BaYTe2F [P4/mmm, no. 123] / r²SCAN+rVV10 / 5p orbital population per Te atom (occupied states): 5.0 / tellurium 5p band centre (filled states only, valence band top at zero): -1.81 eV / 2p orbital population per F atom (occupied states): 5.6 / fluorine 2p band centre (filled states only, valence band top at zero): -5.98 eV
Pd13Cu3 [Amm2, no. 38] / r²SCAN / 4d orbital population per Pd atom (occupied states): 9.3 / band center ε_4d − EF of occupied Pd states: -2.57 eV / 3d orbital population per Cu atom (occupied states): 9.8 / band center ε_3d − EF of occupied Cu states: -1.93 eV